DFT results

Compound	System	Theory	Remark	Shortest Ir–Ir bond length [angstrom]	Ir-Ir bond length (max) [angstrom]	Minimum substrate–adsorbate bond length d(Ir–C) [angstrom]	Maximum Ir–C bond distance to the adsorbate [angstrom]
(2×2)-O_fcc/Ir(111) at θ_O = 0.25	surface Ir atom (bonded to 9 Ir, and to 2 C of the adsorbate; 1.1 Å below the adsorbate-free surface's top heavy atom; one of 2 alike) beside intact adsorbed benzene, coverage 0.98 per nm²	r2SCAN+rVV10	a bond of the surface opens	2.67	2.80	2.17	2.30